First-principles data

(110) ZnCr4V5 surface (P4/mmm, No. 123), 4.1 Å slab; hybrid DFT (HSE06) (remark: doubtful: it includes the strain energy of another functional's geometry); surface energy γ 2.87 J/m²
Y2Mg3Si3N8 (Pm, No. 6), neutral Y interstitial, 32 atoms/cell; r²SCAN+D3(BJ); total spin moment per cell 1 μ_B; largest local spin magnetic moment μ_spin 0.096 μ_B